| Formula | Symmetry | System | Theory | Result |
|---|---|---|---|---|
| CrTiGe | No. 189 | spin polarisation off | GGA-PBE | V/N 14 A^3/atom |
| IrHfSi | No. 62 | - | r²SCAN | net magnetization 0.0 μ_B/atom |
| NiCeSi2 | No. 63 | - | r²SCAN | E_f -0.8 eV per atom |
| NaNpO5C | No. 31 | - | r²SCAN | computed energy band gap 1.7 eV |
| NaCl-type BaTe | - | - | HSE | computed energy band gap 2.4 eV |
| AlTi2Sc | No. 63 | - | GGA-PBE | largest atomic magnetic moment 0.24 Bohr magnetons; saturation magnetisation μ_0M_s 0.11 T; Fermi-level spin polarization magnitude 28 %; E(lowest non-FM order) − E(FM) 2 meV per magnetic atom |
| K3Sb2N2O6F7 | No. 12 | - | r2SCANh | E_f -1.9 eV per atom |
| SnHgAg2Se4 | No. 7 | - | r2SCAN+rVV10, from the elastic constants | longitudinal sound velocity vl (polycrystalline average) 3.13 km s⁻¹; polycrystalline shear wave velocity vs 1.31 km s⁻¹; elastic Debye temperature 144 K |
| TlBOF2 | Pnma | - | r²SCAN | E_f -2.5 eV per atom |
| PaRbCsF7 | No. 67 | - | r2SCAN+rVV10 | net magnetization 0.0 μ_B/atom |
| Mn2Na7Cl9F2 | No. 12 | temperature: 800 | PET-OMat, by heating in classical dynamics | temperature of the first symmetry change of the time-averaged structure in molecular dynamics with a universal interatomic potential 275 K |
| UCaBa2O6 | No. 225 | - | r2SCAN+U | net magnetization 0.0 μ_B/atom |